[LDA] PbSi3CGe3 in P3m1, trigonal (remark: doubtful: it includes the strain energy of another functional's geometry): energy of formation = 0.3 eV per atom
[HSE] PbMgKCs in Amm2, orthorhombic (remark: doubtful: it includes the strain energy of another functional's geometry): energy of formation = -0.2 eV per atom
[OFR2] TiPt2Si6 in P-3m1: energy of formation = -0.3 eV per atom
[r2SCAN+rVV10] Hf3ZrSSe7 in Cm, monoclinic: energy of formation = -1.6 eV per atom
[MS-B86bl] CdPb3S4 in P4/mmm, tetragonal: energy of formation = -0.4 eV per atom
[r²SCAN] CdHf3C in Cmcm, orthorhombic: energy of formation = -0.5 eV per atom
[PET-OMAD-S (machine-learned potential)] ordered PbS0.25Se0.75 in P4/mmm, tetragonal: energy of formation = -0.5 eV per atom
[MACE-MPA-0 (machine-learned potential)] InCsS2 in R-3m, rhombohedral: energy of formation = -0.8 eV per atom